Computed values

Sn_Mo–H_ad defect pair in a free-standing trigonal-prismatic (2H) MoS2 monolayer by rev-vdW-DF2 (remark: not checked against measurements) => binding energy Eb (positive if bound) for neutral defects 1.63 eV
W on Mo's site beside an adatom of H in free-standing monolayer 2H-MoTe2 by r2SCAN+rVV10 (remark: the same atoms are lower as another defect; not checked against measurements) => binding energy Eb (positive if bound) for neutral defects 0.00 eV
Nb on W's site beside Cl on S's site in free-standing monolayer 2H-WS2 by r2SCAN+rVV10 (remark: not checked against measurements) => binding energy Eb (positive if bound) for neutral defects 2.04 eV